LDA predicts that Ca substituting for Sr (16-fold site) in Sr3Ag9Zn2 [Immm] (11.1% Ca) has a density of states within about 0.4 eV of the Fermi level of 0.378 states/eV per atom.
AM05 predicts that Pd2NiTe6 [P-31m] has a density of states within about 0.4 eV of the Fermi level of 0.492 states/eV per atom.
HSE06 predicts that Ga substituting for Al in Zr3Ta2AlC2 [P3m1] (1 in 4) has a density of states within about 0.4 eV of the Fermi level of 0.487 states/eV per atom.
MS-B86bl gives a sheet of NbMn2S6 a density of states within about 0.4 eV of the Fermi level of 0.312 states/eV per atom, a spin polarisation near the Fermi level of -62.10 % and a largest spin moment on one atom of 2.791 μB.
r²SCAN gives Pd5Te [Cmmm] a density of states within about 0.4 eV of the Fermi level of 0.751 states/eV per atom.
HSE06 gives a neutral Zr vacancy in ZrNb2Al [P4/mmm] (32-atom cell) a density of states within about 0.4 eV of the Fermi level of 0.740 states/eV per atom.
r²SCAN-L gives TiMo2W3PtAl [P1] a density of states within about 0.4 eV of the Fermi level of 0.912 states/eV per atom and an energy of mixing from TiMo5PtAl and TiW5PtAl in the Pmm2 structure of 3.092 meV/atom.
rev-vdW-DF2 predicts that Hf substituting for Mo in A15 Mo3Sn [Pm-3n] (1 in 24) has a density of states within about 0.4 eV of the Fermi level of 0.552 states/eV per atom.
PBEsol gives Sc substituting for Cu in SrCu2O3 [Cmmm] (1 in 12) a density of states within about 0.4 eV of the Fermi level of 0.306 states/eV per atom.
LDA predicts that Hf2NbSiC4 [Pmc21] has a density of states within about 0.4 eV of the Fermi level of 0.337 states/eV per atom.
r²SCAN+D3(BJ) predicts that the neutral La vacancy (site 3 of 3) in La3Ti4O12 [Amm2] (38-atom cell) has a density of states within about 0.4 eV of the Fermi level of 0.428 states/eV per atom.
r²SCAN+D3(BJ) gives the neutral Ga vacancy in Zr2GaN [R3m] (28-atom cell) a density of states within about 0.4 eV of the Fermi level of 0.451 states/eV per atom.
r²SCAN gives a neutral Mg-on-Cu antisite in MgIrCu2 [P4/mmm] (32-atom cell) a density of states within about 0.4 eV of the Fermi level of 0.450 states/eV per atom.
optB88-vdW predicts that La8AsSe4S3 [R-3m] has a density of states within about 0.4 eV of the Fermi level of 0.453 states/eV per atom.
r²SCAN+rVV10 predicts that a neutral C interstitial defect in HfNi2Si3 [C2/m] (48-atom cell) has a density of states within about 0.4 eV of the Fermi level of 0.320 states/eV per atom.
PBEsol gives Mn2NiPd9Ga2 [Cm] (close pair) a density of states within about 0.4 eV of the Fermi level of 0.859 states/eV per atom, a spin polarisation near the Fermi level of 3.72 % and a largest spin moment on one atom of 3.798 μB.
LDA gives the neutral P vacancy in HgP2 [P-3m1] (27-atom cell) a density of states within about 0.4 eV of the Fermi level of 0.211 states/eV per atom.
r²SCAN predicts that ScHf3Zr2 [P-62m] has a density of states within about 0.4 eV of the Fermi level of 0.793 states/eV per atom.
HSE06 predicts that Ga substituting for B in AlB2-type YB2 [P6/mmm] (1 in 16) has a density of states within about 0.4 eV of the Fermi level of 0.247 states/eV per atom.
r²SCAN predicts that a neutral He interstitial defect in SrCuP [P-6m2] (24-atom cell) has a density of states within about 0.4 eV of the Fermi level of 0.174 states/eV per atom.
HSE06 gives Ti substituting for V in V2MoMn [Fm-3m] (12.5% Ti) a density of states within about 0.4 eV of the Fermi level of 0.589 states/eV per atom.
MGGAC predicts that Sn2Ge5C [P1] has a density of states within about 0.4 eV of the Fermi level of 0.034 states/eV per atom.
HSE06 gives the neutral N vacancy (site 3 of 4) in Zr8CN7 [P4/mmm] (32-atom cell) a density of states within about 0.4 eV of the Fermi level of 0.272 states/eV per atom.
SOGGA gives the neutral Mg vacancy (next to 1 Hf, 5 Mg and 8 Ni) in Mg3HfNi4 [P4/mmm] (32-atom cell) a density of states within about 0.4 eV of the Fermi level of 0.618 states/eV per atom.
PBEsol gives neutral antisite Si on the Pd sublattice (5-fold site) in La2Pd3AlSi4 [P-4m2] (30-atom cell) a density of states within about 0.4 eV of the Fermi level of 0.316 states/eV per atom.
PBEsol gives the neutral Pd vacancy (11-fold site) in Pd6Sb2P [P31m] (27-atom cell) a density of states within about 0.4 eV of the Fermi level of 0.506 states/eV per atom.
LDA predicts that Se substituting for S in Ti7As2S2 [Imm2] (1 in 6) has a density of states within about 0.4 eV of the Fermi level of 0.690 states/eV per atom.
SCAN+rVV10 predicts that a neutral Rh vacancy in RhCu5 [R32] (24-atom cell) has a density of states within about 0.4 eV of the Fermi level of 0.443 states/eV per atom.
r²SCAN-L predicts that La substituting for Ca in Ca2MgCu4Si3 [C222] (1 in 6) has a density of states within about 0.4 eV of the Fermi level of 0.419 states/eV per atom.
SG4 gives neutral antisite Cu on the Pt sublattice (site 1 of 4) in Pt2Cu3 [Pm] (30-atom cell) a density of states within about 0.4 eV of the Fermi level of 0.541 states/eV per atom.
r²SCAN predicts that Zr substituting for Mo (site 1 of 2) in MoN [P31c] (1 in 16) has a density of states within about 0.4 eV of the Fermi level of 0.414 states/eV per atom.
optB88-vdW predicts that Mg3Au [P31m] has a density of states within about 0.4 eV of the Fermi level of 0.280 states/eV per atom.